Calculated properties

Within DFT-r2SCAN, bcc mercury is found to have a reflectance (450 nm) of 62 %, a reflectance (550 nm) of 57 %, a reflectance (633 nm) of 54 % and a reflectance (650 nm) of 54 %. LaAu7Ga5 (Imm2, no. 44) was studied in DFT-r2SCAN, where its reflectance (450 nm) equals 65 %, its reflectance (550 nm) equals 73 %, its reflectance (633 nm) equals 75 % and its reflectance (650 nm) equals 76 %. Pd5Cu5B2 (F-43m) was studied in DFT-r2SCAN, where its reflectance (450 nm) equals 56 %, its reflectance (550 nm) equals 59 %, its reflectance (633 nm) equals 63 % and its reflectance (650 nm) equals 64 %. TiNbGe2As2 (P4mm, no. 99) was studied in DFT-r2SCAN, where its reflectance (450 nm) equals 53 %, its reflectance (550 nm) equals 49 %, its reflectance (633 nm) equals 49 % and its reflectance (650 nm) equals 49 %. Within DFT-r2SCAN, La3Fe2Si2N3 (I4/mmm) is found to have a reflectance (450 nm) of 36 %, a reflectance (550 nm) of 33 %, a reflectance (633 nm) of 33 % and a reflectance (650 nm) of 34 %. PrAlGe (I41md) was studied in DFT-r2SCAN, where its reflectance (450 nm) equals 45 %, its reflectance (550 nm) equals 50 %, its reflectance (633 nm) equals 52 % and its reflectance (650 nm) equals 53 %. Ba2Pt4InSn (P-3m1, no. 164) was studied in DFT-r2SCAN, where its reflectance (450 nm) equals 38 %, its reflectance (550 nm) equals 48 %, its reflectance (633 nm) equals 55 % and its reflectance (650 nm) equals 56 %. Within DFT-r2SCAN, TaCo2Ru (P4/mmm, no. 123) is found to have a reflectance (450 nm) of 59 %, a reflectance (550 nm) of 59 %, a reflectance (633 nm) of 60 % and a reflectance (650 nm) of 59 %. Within DFT-r2SCAN, RuRh2Pt (R-3m, no. 166) is found to have a reflectance (450 nm) of 75 %, a reflectance (550 nm) of 79 %, a reflectance (633 nm) of 81 % and a reflectance (650 nm) of 81 %. Within DFT-r2SCAN, CeGa2Al2 (I4/mmm) is found to have a reflectance (450 nm) of 59 %, a reflectance (550 nm) of 55 %, a reflectance (633 nm) of 56 % and a reflectance (650 nm) of 56 %. Within DFT-r2SCAN, Sc2Ir (Fd-3m, no. 227) is found to have a reflectance (450 nm) of 52 %, a reflectance (550 nm) of 56 %, a reflectance (633 nm) of 54 % and a reflectance (650 nm) of 53 %. Pd2HfSb (P4/mmm, no. 123) was studied in DFT-r2SCAN, where its reflectance (450 nm) equals 48 %, its reflectance (550 nm) equals 56 %, its reflectance (633 nm) equals 57 % and its reflectance (650 nm) equals 56 %.